First-principles data

HSE06 run on SiO2 on Si(110), O atom (bonded to 2 Si at 1.63 to 1.64 Å with an angle of 144°; 3.3 Å from the defect's centre; 0.9 Å into the amorphous SiO2 from the interface) at a Si dangling bond (backed by three Si, a centre of the Pb family) (charge +1; 1.0 Å into the Si from the interface) in a stack (remark: one small model of the interface) finished: IAO partial charge on O in the ground state = -0.90 e
HSE06 run on 4H-SiC(11-20) with an overlayer of SiO2, O atom (bonded to 2 Si at 1.62 to 1.64 Å with an angle of 132°; 4.3 Å from the defect's centre; 5.4 Å into the amorphous SiO2 from the interface) at an O vacancy (charge +2; 4.0 Å into the amorphous SiO2 from the interface) in a stack (remark: one small model of the interface) finished: IAO partial charge on O in the ground state = -0.92 e
HSE06 run on GeO2 film on the Ge(110) substrate, O atom (bonded to 2 Ge at 1.74 Å with an angle of 143°; 5.6 Å into the amorphous GeO2 from the interface) in a stack (remark: one small model of the interface) finished: IAO partial charge on O in the ground state = -0.85 e
HSE06 run on Al2O3 on Al0.25Ga0.75N(0001), O atom (bonded to 3 Al at 1.77 to 2.01 Å; 4.5 Å from the defect's centre; 5.1 Å into the amorphous Al2O3 from the interface at the N face (000-1) of Al0.25Ga0.75N) at an O vacancy (charge +2; 3.2 Å into the amorphous Al2O3 from the interface at the N face (000-1) of Al0.25Ga0.75N) in a stack (remark: one small model of the interface; the glass has partly ordered; includes a wider rearrangement of the stack; atoms move off their sites) finished: IAO partial charge on O in the ground state = -0.90 e
HSE06 run on Al2O3 on Ge(001), O atom (bonded to 3 Al at 1.77 to 1.88 Å; 6.0 Å into the amorphous Al2O3 from the interface) in a stack (remark: one small model of the interface) finished: IAO partial charge on O in the ground state = -0.89 e
HSE06 on HSE06+D3(BJ) geometries run on a-HfO2/ML-MoS2, O atom (bonded to 3 Hf at 2.06 to 2.11 Å; 1.5 Å into the amorphous HfO2 from the interface) in a stack (remark: one small model of the interface) finished: IAO partial charge on O in the ground state = -0.79 e
HSE06 run on orthorhombic HfO2(100) slab supported on non-crystalline SiO2, O atom (bonded to 2 Si at 1.64 to 1.65 Å with an angle of 127°; 6.2 Å into the amorphous SiO2 from the interface) in a stack (remark: one small model of the interface) finished: IAO partial charge on O in the ground state = -0.91 e
HSE06 run on HfO2/SiO2 on Si0.75Ge0.25(001) strained to Si, O atom (bonded to 1 Si at 1.71 Å and 3 Hf at 2.27 to 2.33 Å; 2.0 Å into the amorphous HfO2 from the SiO2/HfO2 interface nearest the channel's upper face) in a stack (remark: one small model of the interface; the alloy is an ordered stand-in) finished: IAO partial charge on O in the ground state = -0.85 e
HSE06 run on Al2O3 on the In-terminated InP(001) surface, O atom (bonded to 3 Al at 1.78 to 1.94 Å; 6.0 Å into the amorphous Al2O3 from the interface) in a stack (remark: one small model of the interface) finished: IAO partial charge on O in the ground state = -0.88 e
HSE06 run on amorphous InGaZnO4 capped with amorphous Al2O3, O atom (bonded to 1 H at 0.97 Å, 1 Al at 1.94 Å, 1 Cu at 2.09 Å and 1 Ga at 2.10 Å; bonded to the added H and Cu; 0.7 Å into the amorphous InGaZnO4 from the interface) at Cu on Ga's site with added H (charge 0; spin moment 1 μB; 1.6 Å into the amorphous InGaZnO4 from the interface) in a stack (remark: one small model of the interface) finished: IAO partial charge on O in the ground state = -0.82 e
HSE06 run on amorphous La2O3 on amorphous HfO2, O atom (bonded to 3 Hf at 1.96 to 2.11 Å; 5.3 Å into the amorphous HfO2 from the interface) in a stack (remark: one small model of the interface) finished: IAO partial charge on O in the ground state = -0.73 e
HSE06 run on orthorhombic Hf0.5Zr0.5O2(100) slab supported on non-crystalline SiO2, O atom (bonded to 2 Hf at 2.05 to 2.13 Å and 1 Zr at 2.13 Å; 2.7 Å from the defect's centre; 5.6 Å into the orthorhombic Hf0.5Zr0.5O2 from the interface) at an O vacancy (charge 0; 3.0 Å into the orthorhombic Hf0.5Zr0.5O2 from the interface) in a stack (remark: one small model of the interface; the alloy is an ordered stand-in) finished: IAO partial charge on O in the ground state = -0.78 e
HSE06 run on amorphous InGaZnO4 capped with amorphous SiO2, O atom (bonded to 1 Si at 1.67 Å, 1 Ga at 2.04 Å and 1 In at 2.19 Å; 0.8 Å into the amorphous InGaZnO4 from the interface) in a stack (remark: one small model of the interface) finished: IAO partial charge on O in the ground state = -0.86 e
HSE06 run on amorphous InGa3Zn2O8 capped with amorphous HfO2, O atom (bonded to 1 Ga at 1.86 Å, 1 Zn at 1.99 Å and 2 In at 2.32 to 2.37 Å; 3.1 Å from the defect's centre; 3.1 Å into the amorphous InGa3Zn2O8 from the interface) at C on O's site with added H (charge +3; 0.7 Å into the amorphous InGa3Zn2O8 from the interface) in a stack (remark: one small model of the interface; includes a wider rearrangement of the stack; atoms move off their sites; a lower structure may be missing) finished: IAO partial charge on O in the ground state = -0.91 e
HSE06 run on amorphous Al2O3 on amorphous SiO2, O atom (bonded to 1 H at 0.98 Å and 2 Al at 1.76 to 1.92 Å; bonded to the added H; 5.6 Å into the amorphous Al2O3 from the interface) at interstitial H (charge +1; 5.1 Å into the amorphous Al2O3 from the interface) in a stack (remark: one small model of the interface; includes a wider rearrangement of the stack) finished: IAO partial charge on O in the ground state = -0.80 e
HSE06 run on HfO2/SiO2 gate stack on Si(001), O atom (bonded to 2 Si at 1.65 to 1.66 Å with an angle of 137°; 2.4 Å from the defect's centre; 0.1 Å into the Si from the Si/SiO2 interface at the channel's upper face) at a Si dangling bond (backed by two Si and one O) with added Br (charge 0; 0.2 Å into the Si from the Si/SiO2 interface at the channel's upper face) in a stack (remark: one small model of the interface) finished: IAO partial charge on O in the ground state = -0.89 e